LDA on PBEsol geometries gives Ag randomly substituted for W in W (space group Im-3m, no. 229) (6.0 for every 100 atomic sites of the perfect crystal) a DOS at E_F of 0.49 states/(eV atom).

RPBE on rescaled r2SCAN geometries gives a freestanding [10-10]-oriented nanowire, 0.44 nm in diameter, of Pd2Al3 (space group P-3m1, no. 164) (modeled as a periodic Al4Pd3 cell of 7 atoms) (remark: partly reconstructed from the ideal cut; run without spin, though it may be magnetic) a DOS at E_F of 0.621 states/(eV atom).

r²SCAN predicts that a freestanding [110]-oriented nanowire, 0.79 nm in diameter, of OsSi (space group Pm-3m, no. 221) (modeled as a periodic Os8Si8 cell of 16 atoms) (remark: magnetic here, unlike the bulk, perhaps spuriously) has a DOS at E_F of 0.365 states/(eV atom).

PBEsol + non-self-consistent spin-orbit coupling on rescaled r2SCAN geometries gives a freestanding 4.01 nm (110) film of RuAl (space group Pm-3m, no. 221) (number of atomic layers N = 19) (remark: a slightly lower magnetic state may exist) a DOS at E_F of 0.829 states/(eV atom).